{"formula": "monoclinic ZrO2", "sg": "P21/c", "case": "F on O's site next to Hf on Zr's site, charge 0, spin 1/2, on the O site with 3 Zr at a mean 2.09 Å, about C1 symmetry, nucleus: Zr with 6 O at 2.12 to 2.26 Å and 1 F at 2.23 Å, with the most spin", "xc": "DD-PBE0 on HSE06 geometries", "remark": "not checked against measurements", "quadrupole coupling eQVzz/h of ⁹¹Zr [MHz]": -36.5}